Calculated properties

| crystal | space group | system | method | remark | result |
|---|---|---|---|---|---|
| 4H-SiC | - | H–Cl defect pair (H_i–Cl_C), 4H polytype, charge +1, spin 1/2, on the quasi-cubic site of C, about C1 symmetry, nucleus: Cl with 4 Si at 2.21 to 2.51 Å, part of the defect, 2.51 Å from the atom with the most spin | PBEsol on HSE06 geometries | the sign means little, as η is near 1 | quadrupolar coupling constant C_Q of chlorine-35 14.8 MHz |
| corundum (Al2O3) | - | H–Cl defect pair (H_i–Cl_O), charge +1, spin 1/2, about C1 symmetry, nucleus: Cl with 4 Al at 2.14 to 2.26 Å, part of the defect, 3.64 Å from the atom with the most spin | HSE06 hybrid DFT | this charge is never the stable one | quadrupolar coupling constant C_Q of chlorine-35 13.6 MHz; nuclear quadrupole coupling asymmetry η 0.65; atomic spin population (Voronoi partitioning) 0.000 electrons |
| wurtzite AlN | P63mc | Cl on N's site, charge -1, spin 1/2, about Cs symmetry, nucleus: Cl with 4 Al at 2.10 to 2.36 Å, part of the defect, 2.31 Å from the atom with the most spin | HSE06 hybrid DFT | the sign means little, as η is near 1 | quadrupolar coupling constant C_Q of chlorine-35 -2.05 MHz; nuclear quadrupole coupling asymmetry η 0.99 |
| monoclinic ZrO2 | - | substitutional Cl impurity at the O site (Cl_O), charge +2, spin 1/2, on the O site with 3 Zr at a mean 2.09 Å, about C1 symmetry, nucleus: Cl with 2 O at 2.40 to 2.60 Å and 4 Zr at 2.45 to 2.95 Å, part of the defect, 2.4 Å from the atom with the most spin | DD-PBE0 on HSE06 geometries | this charge is never the stable one | quadrupolar coupling constant C_Q of chlorine-35 -19.5 MHz; atomic spin population (Voronoi partitioning) 0.166 electrons |
| diamond (C) | - | substitutional Cl dopant (Cl_C), charge -2, spin 1/2, about Cs symmetry, nucleus: Cl with 3 C at 1.73 to 2.06 Å, part of the defect, 2.06 Å from the atom with the most spin | r²SCAN on HSE06 geometries | - | quadrupolar coupling constant C_Q of chlorine-35 -64.0 MHz; atomic spin population (Voronoi partitioning) 0.187 electrons |